Calculated properties

1. Mn$_4$FeO$_8$ (C2/m, No. 12): r²SCAN+U ΔE$_f$ -1.82 eV/atom
2. Ag$_9$In$_2$Bi (P4/mmm, No. 123): DFT-r2SCAN ΔE$_f$ 0.00 eV/atom
3. Cs$_4$InSbCl$_{12}$ (P4/mmm, No. 123): r²SCAN+rVV10 ΔE$_f$ -1.79 eV/atom
4. Rb$_2$MgZnCl$_6$ (R$\bar{3}$m, No. 166): r²SCAN+rVV10 ΔE$_f$ -2.05 eV/atom
5. LiCuZrTe$_3$ (C2/m, No. 12): r²SCAN+rVV10 ΔE$_f$ -0.83 eV/atom
6. TiCo$_5$Ga$_4$ (P4/mmm, No. 123): DFT-r2SCAN ΔE$_f$ -0.26 eV/atom
7. Ba4RhAuCl2 (P2/m): r²SCAN+rVV10 ΔE$_f$ -1.36 eV/atom
8. Cs$_3$NaOs$_2$O$_9$ (P6$_3$/mmc, No. 194): DFT-r2SCAN ΔE$_f$ -1.55 eV/atom